crystal	space group	theory	highest polar longitudinal frequency [cm-1]
Ag1 Ga1 Hg2 S4	No. 121	r2SCAN	347
Rb2PbO3	Cmc21	r2SCAN	615
AgMnO2	C2/m	r2SCAN+U and HSE06	703
Mg1 O6 Y2 Zr1	No. 14	r2SCAN	695